Simulation summary

Calculations on a (111) film of CaCd3 (about 13 Å thick, with Bi for the outermost Ca) with GGA-PBEsol (remark: doubtful) yield an electronic DOS in a window of about ±0.2 eV centered on the Fermi energy of 0.541 states/eV per atom. With GGA-PBE, we obtain for tetragonal Nb4N5 (I4/m, #87) an electronic DOS in a window of about ±0.2 eV centered on the Fermi energy of 0.214 states/eV per atom. Calculations on a (010)-oriented monoclinic WMoSi4 surface (P21/m, #11) (6.8 Å thick film) with r²SCAN yield an electronic DOS in a window of about ±0.2 eV centered on the Fermi energy of 0.589 states/eV per atom. Calculations on a (010) film of PtGe (about 7 Å thick, with Zr for the outermost Pt) with GGA-PBEsol yield an electronic DOS in a window of about ±0.2 eV centered on the Fermi energy of 0.790 states/eV per atom. Calculations on an ultrathin sheet of rhombohedral Ge2C3 (R3m, #160) (1L) with LDA yield an electronic DOS in a window of about ±0.2 eV centered on the Fermi energy of 0.124 states/eV per atom. With LDA, we obtain for an ultrathin sheet of monoclinic Zr2TiSSe5 (Cm, #8) (1L) an electronic DOS in a window of about ±0.2 eV centered on the Fermi energy of 0.138 states/eV per atom. Calculations on a (11-20)-oriented hexagonal TaWN2 surface (P-6m2, #187) (5.8 Å thick film) with GGA-PBEsol yield an electronic DOS in a window of about ±0.2 eV centered on the Fermi energy of 0.593 states/eV per atom. With GGA-PBEsol, we obtain for a (010)-oriented orthorhombic PtPd2Ni3Si3 surface (Amm2, #38) (5.3 Å thick film) an electronic DOS in a window of about ±0.2 eV centered on the Fermi energy of 0.320 states/eV per atom. With r2SCAN+D3(BJ), we obtain for Au (Fm-3m) an electronic DOS in a window of about ±0.2 eV centered on the Fermi energy of 0.271 states/eV per atom and a ⟨vF⟩ of 14.22 10⁵ m/s. With GGA-PBE, we obtain for the (11-20) surface of LaRu3SiSb (P-6m2) (8.6 Å film) an electronic DOS in a window of about ±0.2 eV centered on the Fermi energy of 1.068 states/eV per atom. With GGA-PBEsol, we obtain for a (11-20) slab of calcium disilicide (around 10 angstroms thick, outermost calcium swapped out for lanthanum) an electronic DOS in a window of about ±0.2 eV centered on the Fermi energy of 0.343 states/eV per atom. Calculations on a (010)-oriented orthorhombic W3GeSi5 surface (Fmm2, #42) (13.7 Å thick film) with GGA-PBEsol yield an electronic DOS in a window of about ±0.2 eV centered on the Fermi energy of 0.469 states/eV per atom. Calculations on the (100) surface of CoFe (Cmmm) (4.2 Å film) with GGA-PBEsol yield an electronic DOS in a window of about ±0.2 eV centered on the Fermi energy of 1.389 states/eV per atom, a spin polarization near the Fermi level of -78.49 % and a highest spin magnetic moment among all atomic sites of 2.932 μ_B. With r2SCAN+rVV10, we obtain for the (11-20) surface of NbSiC2 (R3m) (8.0 Å film) an electronic DOS in a window of about ±0.2 eV centered on the Fermi energy of 0.249 states/eV per atom. With GGA-PBEsol, we obtain for a (11-20)-oriented rhombohedral ZrNb3C4 surface (R-3m, #166) (6.4 Å thick film) an electronic DOS in a window of about ±0.2 eV centered on the Fermi energy of 0.415 states/eV per atom. With vdW-DF-cx, we obtain for hexagonal titanium monocarbide (P63/mmc, #194) an electronic DOS in a window of about ±0.2 eV centered on the Fermi energy of 0.119 states/eV per atom. Calculations on the (0001) surface of Cu3Sn (P63/mmc) (6.4 Å film) with LDA yield an electronic DOS in a window of about ±0.2 eV centered on the Fermi energy of 0.388 states/eV per atom. Calculations on the (100) surface of NbNiAl2 (I-4m2) (7.6 Å film) with GGA-PBEsol yield an electronic DOS in a window of about ±0.2 eV centered on the Fermi energy of 0.915 states/eV per atom. Calculations on a (0001)-oriented hexagonal Ti3Pb surface (P63/mmc, #194) (4.7 Å thick film) with GGA-PBEsol yield an electronic DOS in a window of about ±0.2 eV centered on the Fermi energy of 1.986 states/eV per atom. With vdW-DF-cx, we obtain for YCI (C2/m) an electronic DOS in a window of about ±0.2 eV centered on the Fermi energy of 0.281 states/eV per atom. Calculations on the (001) surface of Ni (Fm-3m) (6.9 Å film) with GGA-PBE yield an electronic DOS in a window of about ±0.2 eV centered on the Fermi energy of 1.781 states/eV per atom, a spin polarization near the Fermi level of -81.84 % and a highest spin magnetic moment among all atomic sites of 0.708 μ_B. With GGA-PBEsol, we obtain for a (11-20)-oriented trigonal ZrCrCN surface (P3m1, #156) (6.0 Å thick film) an electronic DOS in a window of about ±0.2 eV centered on the Fermi energy of 0.673 states/eV per atom, a spin polarization near the Fermi level of 8.55 % and a highest spin magnetic moment among all atomic sites of 0.506 μ_B. Calculations on a (001) slab of AuCu5 (approximately 13 Å thick, {111} in cubic notation, with zinc replacing the outermost copper) with GGA-PBE (remark: doubtful) yield an electronic DOS in a window of about ±0.2 eV centered on the Fermi energy of 0.357 states/eV per atom. Calculations on the (100) surface of Ti2Ni2GeSi (Pmn21) (7.3 Å film) with optB88-vdW yield an electronic DOS in a window of about ±0.2 eV centered on the Fermi energy of 1.024 states/eV per atom.